Calculated properties

With PET-OMAD-S (machine-learned potential), we obtain for HfZnCu2Se4 (I-4) an elastic constant C44 of 20.81 GPa, a Poisson's ratio (Hill average) of 0.391, a longitudinal speed of sound in a polycrystal of 3.740 km/s, a transverse speed of sound in a polycrystal of 1.585 km/s and an elastic Debye temperature of 189.3 K.
With PET-OMat-S (machine-learned potential), we obtain for ZnPt2Ru (I-4m2) an elastic constant C44 of 116.1 GPa, a Poisson's ratio (Hill average) of 0.331, a longitudinal speed of sound in a polycrystal of 4.579 km/s, a transverse speed of sound in a polycrystal of 2.303 km/s and an elastic Debye temperature of 313.9 K.
With DFT (PBEsol), we obtain for Pb2BeMgAs4 (I-4) an elastic constant C44 of 31.16 GPa, a Poisson's ratio (Hill average) of 0.307, a longitudinal speed of sound in a polycrystal of 3.716 km/s, a transverse speed of sound in a polycrystal of 1.962 km/s and an elastic Debye temperature of 221.0 K.
With MACE-MPA-0 (machine-learned potential), we obtain for LuC8 (P6/mmm) an elastic constant C44 of 15.25 GPa and a Poisson's ratio (Hill average) of 0.315.
Calculations on Mo5Ta3 (P4mm) with PET-MAD-S 1.6 (machine-learned potential) yield an elastic constant C44 of 85.00 GPa, a Poisson's ratio (Hill average) of 0.279, a longitudinal speed of sound in a polycrystal of 4.815 km/s, a transverse speed of sound in a polycrystal of 2.665 km/s and an elastic Debye temperature of 346.7 K.
Calculations on Al6ZnAg3 (P-3m1) with SevenNet-l3i5 (machine-learned potential) (remark: doubtful: the cell is unstable against strain in DFT) yield an elastic constant C44 of 16.21 GPa, a Poisson's ratio (Hill average) of 0.419, a longitudinal speed of sound in a polycrystal of 4.287 km/s, a transverse speed of sound in a polycrystal of 1.603 km/s and an elastic Debye temperature of 211.1 K.
With DFT (r2SCAN), we obtain for tetragonal lanthanum vanadate (I41/amd) an elastic constant C44 of 37.39 GPa, a Poisson's ratio (Hill average) of 0.361, a longitudinal speed of sound in a polycrystal of 5.950 km/s, a transverse speed of sound in a polycrystal of 2.773 km/s and an elastic Debye temperature of 375.3 K.
Calculations on Mg4KSb3 (P4/mmm) with hybrid DFT (HSE06) yield an elastic constant C44 of -0.08 GPa.